## a free-standing (001) film of 6 cation layers cut from monoclinic (P21/c) ZrO2, 2×1 cell, bare, doped with 1 Sr for Zr and 1 O vacancy per 54 Å² cell, dopants in the middle layers
r2SCAN+rVV10 results
remark: not checked against measurements; the doped film is only metastable
solution energy (taking up rock-salt SrO and giving off monoclinic ZrO2): 1.006 eV per Sr
magnitude of the change on doping in the vacuum-level step: 0.59 eV